Calculated properties

1. ScAl (Pm$\bar{3}$m, No. 221), free-standing 0.76 nm diameter [100] nanowire, wire stoichiometry Al$_{4}$Sc$_{4}$, 8 atoms in the 1D unit cell, temperature 300 K, axial current flow: RPBE on rescaled r2SCAN geometries (remark: not checked against measurements) ballistic electrical conductance for a chemical potential shift of -0.2 eV 2.23 G₀, ballistic electrical conductance for a chemical potential shift of -0.1 eV 3.24 G₀, ballistic electrical conductance for a chemical potential shift of +0.1 eV 3.13 G₀, ballistic electrical conductance for a chemical potential shift of +0.2 eV 3.34 G₀